At the DFT-HSE06 level, Pd_C in cubic diamond (C) (charge -2, spin 1, about C3v symmetry, nucleus: Pd with 12 C at 1.88 to 2.56 Å, part of the defect and with the most spin) (remark: transition-metal guests' couplings missed their lab check; the orbital term is left out, and may be large) shows an axial term (A∥ − a)/2 of the hyperfine interaction with the palladium-105 nucleus of 21.0 MHz.